Simulation summary

SnAuYTe$_3$ (space group Pnma) | r2SCAN+rVV10 | field gradient Vzz (Y) 2.38 ×10²¹ V/m² | field gradient's asymmetry (Y) 0.33 | field gradient Vzz (Sn) -4.88 ×10²¹ V/m² | field gradient's asymmetry (Sn) 0.80
Sn$_2$Ni$_9$S$_2$ (space group I-4m2) | DFT-r2SCAN | field gradient Vzz (Sn) -1.10 ×10²¹ V/m² | field gradient's asymmetry (Sn) 0.86 | field gradient Vzz (S) -2.87 ×10²¹ V/m² | field gradient's asymmetry (S) 0.26 | quadrupole coupling size (S) 4.82 MHz | highest NQR line (S) 2.44 MHz
La$_4$C$_2$Se (space group R-3m) | r2SCAN+rVV10 | field gradient Vzz (C) 0.25 ×10²¹ V/m² | field gradient's asymmetry (C) 0.00 | field gradient Vzz (Se) 3.08 ×10²¹ V/m² | field gradient's asymmetry (Se) 0.00
Sc5MgPt4 (space group P4/mmm) | DFT-r2SCAN | field gradient Vzz (Mg) 1.42 ×10²¹ V/m² | field gradient's asymmetry (Mg) 0.00 | quadrupole coupling size (Mg) 6.85 MHz | highest NQR line (Mg) 2.06 MHz
SnAlAsO$_6$ (space group P-31c) | DFT-r2SCAN | field gradient Vzz (As) 0.95 ×10²¹ V/m² | field gradient's asymmetry (As) 0.00 | quadrupole coupling size (As) 7.14 MHz | highest NQR line (As) 3.57 MHz | field gradient Vzz (O) -11.6 ×10²¹ V/m² | field gradient's asymmetry (O) 0.97
Y$_2$OC$_2$N$_4$ (space group C2/c) | DFT-r2SCAN | field gradient Vzz (Y) 8.10 ×10²¹ V/m² | field gradient's asymmetry (Y) 0.73 | field gradient Vzz (C) -4.28 ×10²¹ V/m² | field gradient's asymmetry (C) 0.10 | field gradient Vzz (O) -1.78 ×10²¹ V/m² | field gradient's asymmetry (O) 0.14
In$_2$CdI$_2$Cl$_2$ (space group C2/m) | r2SCAN+rVV10 | field gradient Vzz (I) -20.9 ×10²¹ V/m² | field gradient's asymmetry (I) 0.25 | quadrupole coupling size (I) 348 MHz | highest NQR line (I) 103 MHz | field gradient Vzz (Cl) 5.77 ×10²¹ V/m² | field gradient's asymmetry (Cl) 0.11
Mg3Zn8Ga (space group R3m) | DFT-r2SCAN | field gradient Vzz (Ga) -0.68 ×10²¹ V/m² | field gradient's asymmetry (Ga) 0.00 | quadrupole coupling size (Ga) 2.81 MHz | highest NQR line (Ga) 1.41 MHz